At the r2SCAN meta-GGA level, Nb2V5Mo5 in C2/m shows a volume per atom of 15.0 Å^3/atom. According to r2SCAN+rVV10, RbAgTiBr6 in P312 has a volume per atom of 33.9 Å^3/atom. At the r2SCAN+U level, Rb2NaVF6 in R-3m shows a total magnetic moment per atom of 0.20 μ_B/atom. According to r2SCAN meta-GGA, Tb10Mn13C18 in I-43m (remark: 4f moments left out) has a logarithmic derivative of the magnetic moment with respect to volume of 2.48 and an inverse volume compressibility of 142 GPa. At the r2SCAN meta-GGA level, Y12Rh6Bi in Im-3 shows a volume per atom of 25.9 Å^3/atom. According to r2SCAN meta-GGA, HfFe4Si2 in Pnnm has a N(E_F) with SOC of 0.42 per eV per atom and an E_coh with spin-orbit coupling of 5.19 eV per atom. According to HSE06 hybrid DFT, C12H16N2 in P2_1/c has a theoretical min. direct gap of 7.00 eV and a theoretical band gap with SOC of 6.98 eV. According to r2SCAN meta-GGA, Ta4CoAs in I422 has a total magnetic moment per atom of 0.00 μ_B/atom. According to r2SCAN meta-GGA, Ta3Nb2Au in P4/mmm has a shear modulus G of 53.5 GPa, a Young's modulus of elasticity of 147 GPa, a Poisson coefficient of 0.38, a crystal density of 14.3 g/cc, an inverse volume compressibility of 197 GPa and a universal anisotropy index A^U of 0.14. According to r2SCAN meta-GGA, La2Ni12Si7 in P-6 has an unscreened intraband plasma energy of 2.26 eV, a minimum Drude plasma frequency over polarization directions of 1.37 eV, a first (lowest) plasmon energy of 15.99 eV, a plasmonic figure of merit −ε′/ε″ at 633 nm of 0.05, an opaque-surface solar absorptance α_sol of 42 % and a visible light transmittance of a 10 nm film of 28 %. At the r2SCAN shifted to the HSE06 gap level, Na2LaBiO4 in P2/m shows a n(0) of 2.11, a high-frequency dielectric constant of 4.45, an index of refraction n for 589 nm light of 2.19, a birefringence in the long-wavelength limit of 0.156, an optical birefringence at 589 nm of 0.174 and a reciprocal dispersive power of 18. At the r2SCAN+rVV10 level, CsAuNpSe3 in Cmcm shows an enthalpy of formation of -1.31 eV per atom. At the r2SCAN meta-GGA level, Y2Co2Ge2C in C2/m shows an elastic constant C46 of 6.5 GPa. At the r2SCAN meta-GGA level, Li5Ca7Sn11 in Cmcm shows a N(E_F) with SOC of 0.29 per eV per atom. At the r2SCAN meta-GGA level, Ni2Pd2Cu in Cmmm shows a crystal density of 10.3 g/cc. At the r2SCAN meta-GGA level, Co2RhGa4 in I4/mmm shows a width of the hyperbolic region of 0.00 eV and an interband ε_2 averaged over 800–2500 nm of 30.